Calculated properties

DFT (r2SCAN) run on cubic Nb3Ti in Fm-3m, (1 1 0) surface plane, 18.4-Å-thick slab finished: surface energy = 2.10 J/m²
PET-OMat-S (machine-learned potential) run on trigonal Bi2AgPt in P-3m1, (10-10) surface plane, 11.5-Å-thick slab finished: surface energy = 0.49 J/m²
DFT (LDA) run on cubic tellurium in Pm-3m, Se on a lattice site, on 1 of 64 sublattice sites finished: density of states within about 0.4 eV of the Fermi level = 0.585 states/eV per atom
HSE12 run on Ca2LaCu4Ga2 in C2/m finished: computed band gap = 0.00 eV
DFT (r2SCAN) run on hexagonal Ni6PdFe in P-6m2, Pt-for-Ni substitution (site 1 of 2), on 1 of 18 sublattice sites finished: substitution energy = -0.30 eV
rVV10 run on MgB2F8 in C2/m, neutral F vacancy (site 1 of 3), 33-atom cell, from the pure elements finished: formation energy = 6.50 eV
r2SCAN+SOC run on trigonal ZrSc2N3 in P-3m1 finished: computed band gap = 0.00 eV
DFT (r2SCAN) run on cubic AgMgSr2 in Fm-3m, Pb-for-Mg substitution, on 1 of 8 sublattice sites finished: substitution energy = -1.89 eV
DFT (LDA) run on monoclinic ScTeS2 in P21/m (remark: doubtful: it includes the strain energy of another functional's geometry) finished: energy of mixing from ScTe3 and ScS3 in the Cmcm structure = -54.26 meV/atom
DFT (LDA) run on tetragonal SrH4N2 in I41/amd, (1 1 0) surface plane, 9.6-Å-thick slab finished: ionization energy = 4.21 eV
HSE06+D3 run on monoclinic Sn3S3Se2Te in Cm finished: computed band gap = 0.66 eV
PBEsol+DMFT run on Ti2AlO5 in Cmcm finished: largest lasting moment of a d shell in the paramagnet = 0.222 μB, largest instantaneous moment of a d shell = 1.254 μB, mass enhancement of the quasiparticles = 1.484
DFT (r2SCAN) run on rhombohedral Sn4Ni2Pt in R-3m finished: density of states within about 0.4 eV of the Fermi level = 0.340 states/eV per atom
hybrid DFT (HSE06) run on cubic Sn2Ir in Fm-3m, (3 1 1) surface plane, 9.6-Å-thick slab finished: work function = 4.71 eV
r2SCAN+rVV10 run on monoclinic PdFeSb4 in P21/c, (0 0 1) surface plane, 12.8-Å-thick slab finished: computed band gap = 0.00 eV
DFT (PBEsol) run on tetragonal Pb5Se4Te in I4/mmm finished: bulk modulus = 51 GPa
DFT (PBEsol) run on orthorhombic In3AlAu4Ti4 in Imm2 finished: transverse speed of sound in a polycrystal = 2.187 km/s, elastic Debye temperature = 281.0 K
DFT (r2SCAN) run on Ca3Ag8 in Im-3m, Au substituting for Ag (6-fold site), 1 in 32 finished: substitution energy = -0.66 eV
r2SCAN+D3(BJ)-ATM run on NaBiTi2O6 in P4mm, neutral Na vacancy, 40-atom cell (remark: doubtful: the moment doesn't fit the electron count, so bands are partly filled on this k-mesh) finished: net spin moment of the cell = 0.813 μB, largest spin moment on one atom = 0.065 μB
DFT (r2SCAN) run on monoclinic Ag2NiCo5 in Cm, Pt-for-Ag substitution (next to 2 Ag and 11 Co), on 1 of 6 sublattice sites finished: density of states within about 0.4 eV of the Fermi level = 0.854 states/eV per atom, spin polarisation near the Fermi level = -68.87 %, net spin moment of the cell = 30.33 μB, largest spin moment on one atom = 1.967 μB
hybrid DFT (HSE06) run on tetragonal InNi6V in P4/mmm (remark: doubtful: the average over energy may be far from the value at the Fermi level itself, and can even change the other way) finished: density of states within about 0.4 eV of the Fermi level = 0.265 states/eV per atom
DFT (r2SCAN) run on beta-silicon nitride, Nb-for-Si substitution, doped with 4.17% niobium (remark: doubtful: differences from other cells or methods may come from unequal k-meshes, smearings or other settings) finished: largest spin moment on one atom = 0.460 μB
hybrid DFT (HSE06) run on L10 RhV, W-for-vanadium substitution, on 1 of 16 sublattice sites finished: substitution energy = 0.49 eV
MACE-MPA-0 (machine-learned potential) run on C11b PdTi2, Ag-for-Ti substitution, on 1 of 18 sublattice sites finished: substitution energy = 0.97 eV